Ta2Nb3N5 [Amm2] by WC (remark: doubtful) -> N(E) within ~0.2 eV of EF 0.073 states/eV per atom
As3 Bi1 Mg6 [R-3m, rhombohedral], biaxially strained by -1.5% in the (0001) plane by rSCAN -> N(E) within ~0.2 eV of EF 0.036 states/eV per atom
Cr1 N2 W1 [Pmm2, orthorhombic] by GGA-PBEsol (remark: doubtful) -> N(E) within ~0.2 eV of EF 0.612 states/eV per atom, Fermi-surface average of vF 3.428 10⁵ m/s
Au3Pd [Pmmn], on the lattice of Au3In by GGA-PBEsol -> N(E) within ~0.2 eV of EF 0.339 states/eV per atom